Task: estimate the PBEsol result for Zn/Zr co-substituted GaN in the layered hexagonal phase, kept flat, with cation-site fractions of 8.33% and 8.33%, respectively (zero pressure, one Ga40Zn4Zr4N48 SQS) (remark: the same calculation in HSE06 missed its lab check).
Answer: theoretical band gap (counting any defect levels) 1.26 eV

Q: What does DD-PBE0 on r²SCAN+rVV10 geometries give for a rutile TiO2 supercell (8 formula units) with 1 Si substituting for Ti (biaxially strained (110) film, ε = -2%, space group C2/m) (remark: not checked against measurements; for one orientation of the dopants)?
A: The theoretical band gap is 3.27 eV.

Q: What does LDA give for TiO2 in its anatase form (I41/amd phase, (001) film under 50% of the coherent epitaxial strain for SrRuO3) (remark: not checked against measurements)?
A: The theoretical band gap is 1.94 eV.

Q: What does r2SCAN give for wurtzite AlN doped with 33.3% Lu on the cation sites ((0001) layer biaxially strained by -2%, one Al32Lu16N48 quasirandom cell, no configurational averaging) (remark: the same calculation in HSE06 missed its lab check)?
A: The theoretical band gap (counting any defect levels) is 3.68 eV.

Q: What does rev-vdW-DF2 with spin-orbit coupling give for 3R-stacked bilayer MoSe2 (AbA BcB) (0.5 GPa out-of-plane compression, bottom-to-top site notation, anions capitalized) (remark: not checked against measurements)?
A: The theoretical band gap is 1.11 eV.

Q: What does r²SCAN+rVV10 give for the 180° domain wall on the (11-20) plane in wurtzite AlP (armchair boundary between domains of opposite polarity) (remark: not checked against measurements; small changes of the gap are unreliable)?
A: The theoretical band gap (of a single domain, on the supercell's k-mesh) is 2.46 eV, the theoretical band gap (with the walls, on the supercell's k-mesh) is 2.46 eV, the ΔE_VBM relative to a single domain is 0.01 eV and the CBM shift with respect to the single domain is 0.01 eV.

Q: What does r²SCAN+rVV10 give for a rutile-based superlattice of TiO2 and SnO2 layered parallel to the (100) plane (2/2 periodicity in cation planes, stress-free cell of Pc symmetry) (remark: not checked against measurements)?
A: The theoretical band gap is 2.54 eV.

Task: estimate the PBEsol result for Pca2₁ ZrO2 with 12.5% Sc on cation sites, compensated by vacancies on 3.12% of O sites (zero pressure, one Zr28Sc4O62 SQS) (remark: not checked against measurements; the polar phase is strongly distorted).
Answer: theoretical band gap (counting any defect levels) 3.61 eV